Simulation summary

Formula & Space group & Case & experiment & Functional & Computed band gap E$_g$ [eV] \\
\hline
rock salt barium monosulfide & Fm$\bar{3}$m & +1% axial strain in the [001] direction & unstrained BaS (Fm-3m): band gap 3.78 eV & GW (G₀W₀@PBE) & 3.41 \\
Al$_4$Te$_2$SeS & P3m1 & using the Ga$_4$Te$_2$SeS cell parameters & - & PBE+D3(BJ) & 0.74 \\
AgAl & R$\bar{3}$m & +2.4% axial strain in the [0001] direction & - & AM05 & 0.00 \\
InGaPAs & R3m & under biaxial strain of +1% in the (0001) plane & - & HSE06 hybrid DFT & 0.68 \\
InBSb2 & Pmma & - & - & HSE06 hybrid DFT & 0.00 \\
manganous sulfide & Cmc2$_1$ & applied [100]–[010] shear of +4.5% & - & GGA-PBE & 1.33 \\
MgZn$_7$S$_6$Se$_2$ & P3m1 & under biaxial strain of +3% in the (0001) plane & - & GGA-PBEsol & 1.51 \\
chalcopyrite InGaP$_2$ & - & under biaxial strain of +3% in the (001) plane, other dimensions fixed & InGaP2 (phase not stated): band gap 1.83 eV (p-type layer in tandem cell) & HSE06@PBE & 1.39 \\